Mo₃NbSe₃Te₅ (P3m1)
functional: LDA+SOC
density of states within about 0.4 eV of the Fermi level: 0.296 states/eV per atom

Ba₃CaO₉Ru₂ (P3̄m1)
functional: SCAN
density of states within about 0.4 eV of the Fermi level: 0.606 states/eV per atom

GeNi₃S₄ (Pc)
functional: r²SCAN
density of states within about 0.4 eV of the Fermi level: 0.607 states/eV per atom
energy relative to the I-42m order: 23.60 meV/atom

MgCdScN (P21/m), Pm order with 56% unlike pairs
functional: r²SCAN
density of states within about 0.4 eV of the Fermi level: 0.494 states/eV per atom
energy relative to the P2/m order: 6.332 meV/atom

S₆SnV₂ (C2/m), ferromagnetic
functional: OFR2
remark: doubtful: the average over energy may be far from the value at the Fermi level itself, and can even change the other way
density of states within about 0.4 eV of the Fermi level: 0.441 states/eV per atom

AgPt₂ (I4/mmm)
functional: PBEsol
remark: doubtful: it relaxed to a cell whose proportions differ from the given one's by over 8%
density of states within about 0.4 eV of the Fermi level: 1.049 states/eV per atom

MgTa3Fe8 (R3m)
functional: r²SCAN
density of states within about 0.4 eV of the Fermi level: 0.660 states/eV per atom
spin polarisation near the Fermi level: 8.41 %
largest spin moment on one atom: 2.403 μB

AgLiNi₄Zr₄ (P4/m)
functional: PBEsol
density of states within about 0.4 eV of the Fermi level: 0.758 states/eV per atom

S₇TeW₃Zr (P3m1), at a pressure of 1 GPa
functional: HSE06+D3(BJ)
remark: doubtful: the average over energy may be far from the value at the Fermi level itself, and can even change the other way
density of states within about 0.4 eV of the Fermi level: 0.106 states/eV per atom

C₂Ga₂NbZr₃ (P3m1)
functional: r²SCAN
density of states within about 0.4 eV of the Fermi level: 0.339 states/eV per atom

Mo₂S₈TiW (Imm2)
functional: TASK
density of states within about 0.4 eV of the Fermi level: 0.222 states/eV per atom

ScAg2O4 (I41/a), +2% biaxial strain in the (001) plane, other dimensions held
functional: r²SCAN
remark: doubtful: the average over energy may be far from the value at the Fermi level itself, and can even change the other way
density of states within about 0.4 eV of the Fermi level: 0.517 states/eV per atom

As₂FeV (Pmc2₁), spin-parallel state
functional: WC
density of states within about 0.4 eV of the Fermi level: 0.854 states/eV per atom
spin polarisation near the Fermi level: -13.78 %
largest spin moment on one atom: 1.131 μB

AlGa₂Hf₆N₃ (C2/m)
functional: PBEsol
density of states within about 0.4 eV of the Fermi level: 0.335 states/eV per atom
shear modulus (Hill average): 92.65 GPa
Young's modulus (Hill average): 233.7 GPa
Poisson's ratio (Hill average): 0.261
longitudinal speed of sound in a polycrystal: 4.968 km/s
transverse speed of sound in a polycrystal: 2.824 km/s

Pt₂S₈SnV (P3m1)
functional: optPBE-vdW
density of states within about 0.4 eV of the Fermi level: 0.307 states/eV per atom
spin polarisation near the Fermi level: 63.08 %
largest spin moment on one atom: 1.208 μB

Ag₇AuIn₂Sb (Cm)
functional: LDA
density of states within about 0.4 eV of the Fermi level: 0.309 states/eV per atom

Sc9Al3O2 (P-3m1), -3.6% uniaxial strain along [11-20], other dimensions held
functional: PBEsol
remark: doubtful: the average over energy may be far from the value at the Fermi level itself, and can even change the other way
density of states within about 0.4 eV of the Fermi level: 0.817 states/eV per atom

Ti2NbCo6Ni3 (R3m), +1% biaxial strain in the (11-20) plane
functional: MS-PBEl
density of states within about 0.4 eV of the Fermi level: 0.880 states/eV per atom

SSe₇Sn₃Ta (P3m1)
functional: rVV10
density of states within about 0.4 eV of the Fermi level: 0.262 states/eV per atom
shear modulus (Hill average): 19.40 GPa
Young's modulus (Hill average): 49.43 GPa
elastic constant C11: 102.2 GPa
elastic constant C12: 31.13 GPa
elastic constant C13: 16.54 GPa

NiPt₅ (P4/mmm), opposite spins on successive (110) layers
functional: HISS
density of states within about 0.4 eV of the Fermi level: 0.624 states/eV per atom
largest spin moment on one atom: 1.431 μB

Pd₂Si (I4/mmm)
functional: AM05
density of states within about 0.4 eV of the Fermi level: 0.334 states/eV per atom

C₅NbZr₅ (C2/m), uniaxial [001] strain of +1.5%, laterally clamped
functional: PBEsol
density of states within about 0.4 eV of the Fermi level: 0.336 states/eV per atom
energy relative to the unstrained cell: 3.758 meV/atom
uniaxial stress, positive in tension: 5.854 GPa

Co₃Fe₇Ni₃Pd (P4mm), under +5.4% shear between [001] and [100]
functional: r²SCAN
density of states within about 0.4 eV of the Fermi level: 0.692 states/eV per atom
spin polarisation near the Fermi level: -59.70 %
largest spin moment on one atom: 3.016 μB

AgCu₃Hf₄Mg₄Zn₄ (P4̄3m)
functional: HSE06
remark: doubtful
density of states within about 0.4 eV of the Fermi level: 0.257 states/eV per atom